DFT results

Crystal & Space group & Case & Functional & Cell volume per atom [Å^3/atom] \\
\hline
rhombohedral ordered In0.2Al0.8P0.8Sb0.2 & R3m, no. 160 & (0001) biaxial strain, ε = +3% & r2SCAN-L & 24.0 \\